r²SCAN on HSE06 geometries run on theta-Al2O3, gallium replacing aluminum paired with the oxygen vacancy (Ga_Al–V_O), charge +1, spin 1/2, on the Al site with 4 O at a mean 1.77 Å and the O site with 3 Al at a mean 1.83 Å, about Cs symmetry, nucleus: O with 4 Al at 1.85 to 2.00 Å, 4.05 Å from the atom with the most spin (remark: this charge is never the stable one; the sign means little, as η is near 1) finished: e²qQ/h for ¹⁷O = -1.89 MHz
rev-vdW-DF2 run on subsurface F interstitial at the Si-terminated PtSi(011) surface, axis convention b < a < c, 5.1 F atoms per nm² (4 per cell), most weakly bound atom in the most stable site within the top 2.37 Å below the surface, other atoms of the layer left on the surface finished: F vibrational frequency (lowest of three modes, frozen lattice) = 164 1/cm, F vib. freq. (fixed host, 2nd highest of 3 modes) = 245 1/cm, vibrational wavenumber of F in the frozen host (highest of its three modes) = 533 1/cm